Ga4GeSb2Te (I-42m)
functional: r²SCAN+rVV10
lattice thermal conductivity in its best direction at 300 K by the Boltzmann equation in r2SCAN: 14.02 W/(m K)

Mg2SbN3 (C2/m)
functional: r2SCAN
shear modulus: 137 GPa
Young's modulus: 323 GPa

delafossite AgTmO2
functional: r2SCAN
lattice thermal conductivity in its best direction at 300 K by the Boltzmann equation in r2SCAN: 14.93 W/(m K)
rise in the lattice thermal conductivity in r2SCAN at 300 K with one isotope of each element: 0.38 %

Na4NiSb2O8 (P21/c)
functional: r²SCAN+U
remark: the magnetic order is undecided
net moment: 0.13 μB per atom

Al3HoCl12 (P3112)
functional: at 0 K, r²SCAN+rVV10
largest clamped Pockels coefficient r: 0.36 pm/V
largest clamped n³r: 1.4 pm/V
clamped n³r over the permittivity along the field in the best direction: 0.36 pm/V

Ho4As3S (I4/mmm)
functional: r2SCAN
bulk modulus: 90 GPa

Ba2Au3Si (Fmmm)
functional: the Boltzmann equation for a metal (r²SCAN, scaled by Ziman's formula, with PBEsol's spin-orbit correction)
phonon-limited resistivity at 77 K by Ziman's formula in r2SCAN, with any correction for spin-orbit coupling: 19.04 μΩ cm

Rh2Mg6Li (P42/mnm)
functional: r2SCAN
net moment: 0.00 μB per atom

calcium carbide-III
functional: r²SCAN with the gap of HSE06, with independent particles
film's extinction coefficient k at 248 nm: 0.32
film's refractive index n at 248 nm: 2.47

GaIr2SrSi (P4/nmm)
functional: r2SCAN
density: 10.48 g/cm³
energy above competing phases: 4 meV/atom
cohesive energy: 5.54 eV/atom
states at Fermi level: 0.34 per eV per atom

Ta5Ge3 (I4/mcm)
functional: r2SCAN
bulk modulus: 215 GPa

half-Heusler PdMgSb(111) surface
functional: r2SCAN
surface energy: 0.91 J/m²

Be2GeSiP4 (I-4)
functional: DD-r²SCANH with spin-orbit coupling
calculated band gap: 1.60 eV

CdCs (P-1)
functional: r²SCAN+rVV10
density: 4.40 g/cm³
energy above competing phases: 22 meV/atom
cohesive energy: 1.08 eV/atom
states at Fermi level: 0.56 per eV per atom

LiMg2GaSe4 (I-42m)
functional: r²SCAN+rVV10
density: 3.72 g/cm³
energy above competing phases: 20 meV/atom
cohesive energy: 3.62 eV/atom

PbZn2SiN4 (Pmn21)
functional: r2SCAN
net moment: 0.00 μB per atom

NdGeSi (Imma)
functional: phonons alone in r²SCAN, at 300 K
mean free path of electrons at 300 K in r2SCAN: 6.2 nm

InY4N3 (P63/mmc)
functional: r2SCAN
net moment: 0.00 μB per atom

Zn2Sn2SbP3 (C2)
functional: r²SCAN+rVV10
lattice thermal conductivity in its best direction at 300 K by the Boltzmann equation in r2SCAN: 19.96 W/(m K)
rise in the lattice thermal conductivity in r2SCAN with dispersion forces at 300 K with one isotope of each element: 7.9 %

YPt2 (Fd-3m)
functional: r2SCAN
net moment: 0.00 μB per atom

AlCdCuTe3 (C2221), temperature: 300
functional: r2SCAN
lattice thermal conductivity in its best direction at 300 K by the Boltzmann equation in r2SCAN: 5.00 W/(m K)
mean lattice thermal conductivity with one isotope of each element at 300 K by the Boltzmann equation in r2SCAN: 4.51 W/(m K)
share of the heat-carrying phonons' scattering that is by four-phonon collisions at 300 K by the Boltzmann equation in r2SCAN: 16.1 %
free path beyond which half of the heat is carried at 300 K by the Boltzmann equation in r2SCAN: 128.2 nm
lattice thermal conductivity along a at 300 K by the Boltzmann equation in r2SCAN: 3.54 W/(m K)
lattice thermal conductivity along b at 300 K by the Boltzmann equation in r2SCAN: 4.80 W/(m K)

silicon monotelluride (P-3m1)
functional: r²SCAN+rVV10
energy of formation: 0.05 eV per atom

calcium pyrovanadate (P-1)
functional: r²SCAN+rVV10
shear modulus: 43 GPa
Young's modulus: 108 GPa

Zn2Ta (P63/mmc)
functional: r2SCAN
bulk modulus: 168 GPa